Simulation summary

FeNi3Pt4 (space group I4/mmm) / DFT (r2SCAN) / plasma frequency ωp 5.92 eV / rms Fermi velocity ⟨v_F²⟩^(1/2) 4.52 ×10⁵ m/s / resistivity–mean free path product (ρλ) 8.50 ×10⁻¹⁶ Ω m² / minimum plasma frequency 5.27 eV / maximum Drude plasma frequency 6.22 eV / resistivity–mean free path product along the best axis 7.54 ×10⁻¹⁶ Ω m²
Ba-Hf-Pt compound BaHfPt (space group P4/nmm) / DFT (r2SCAN) / nearest-neighbour Hf–Pt distance 2.68 angstrom / nearest-neighbour Ba–Pt distance 3.48 angstrom
thallium scandium vanadium sulfide Tl3Sc2VS6 (space group C2/m) / DFT (r2SCAN) / mean atomic volume 22.5 Å3/atom
indium niobium sulfide InNbS2 (space group P63/mmc) / DFT (r2SCAN) / ΔHf -1.00 eV per atom
K3Zn2HF6 (space group I4/mmm) / DFT (r2SCAN) / nearest-neighbour Zn–H distance 1.74 angstrom / nearest-neighbour Zn–F distance 1.99 angstrom / nearest-neighbour K–F distance 2.60 angstrom
HfZr2IrAu2In3 (space group Amm2) / DFT (r2SCAN) / nearest-neighbour Au–In distance 2.71 angstrom / nearest-neighbour Ir–In distance 2.73 angstrom / nearest-neighbour Hf–Ir distance 2.79 angstrom / nearest-neighbour Zr–Ir distance 2.86 angstrom
yttrium platinum silicide Y2Pt5Si2 (space group P4/mmm) / DFT (r2SCAN) / compression modulus 168 GPa
V-Au-Al compound V12AuAl3 (space group Pmmm) / DFT (r2SCAN) / vanadium 3d density of states at the Fermi energy per eV per vanadium atom 1.25 / gold 5d density of states at the Fermi energy per eV per gold atom 0.16 / aluminum 3p density of states at the Fermi energy per eV per aluminum atom 0.28
sodium actinium neptunium sulfide Na4Ac3NpS8 (space group R-3m) / r2SCAN+rVV10 / hole effective mass mh* in the (001) plane 2.9 m_0
Fr2Zr(PO4)2 (space group P-3m1) / DFT (r2SCAN) / energy above hull (E_hull) 0.0 meV atom⁻¹ / theoretical density 4.82 g cm⁻³ / formation enthalpy with spin-orbit coupling -2.790 eV per atom
Mg-Co-Pt compound Mg2CoPt9 (space group P4/mmm) / DFT (r2SCAN) / cobalt 3d density of states at the Fermi energy per eV per cobalt atom 0.60 / platinum 5d density of states at the Fermi energy per eV per platinum atom 0.83
samarium tritelluride (space group Cmcm) / r2SCAN+rVV10 / elastic constant C44 14.9 GPa / elastic constant C55 54.4 GPa / elastic constant C66 15.5 GPa